Crystal	Space group	Functional	Interband ε2 (0.5 eV)	Interband ε2 (0.75 eV)	Interband ε2 (1 eV)	Interband ε2 (1.25 eV)	Interband ε2 (1.5 eV)	Interband ε2 (2 eV)
Ti4IrZn	P4/mmm	r2SCAN meta-GGA	23	32	31	32	31	32